DFT results

Hf2CoGe2 (No. 127), (100) surface, 6.2 Å thick layer
functional: HSE06
calculated energy band gap: 0.0 eV

Al2PAs (I-42d)
functional: B3PW91
calculated energy band gap: 2.6 eV

CoRuPt2Ni3 (No. 44)
functional: HSE06
remark: doubtful: the cell isn't fully relaxed
calculated energy band gap: 0.0 eV

AgCuNiSn (No. 166), (10-10) surface, 5.0 Å thick layer
functional: r2SCAN
calculated energy band gap: 0.0 eV

AuAg4In (No. 65), (100) surface, 8.2 Å thick layer
functional: PBEsol
calculated energy band gap: 0.0 eV

CdInPS (R3m), (11-20) surface, 8.3 Å film
functional: TASK
calculated energy band gap: 2.7 eV

SrCaAg4Al4 (No. 74)
functional: PBEsol
calculated energy band gap: 0.0 eV

ordered In0.5Al0.5S (No. 46), (010) surface, 9.0 Å thick layer
functional: HISS
calculated energy band gap: 3.3 eV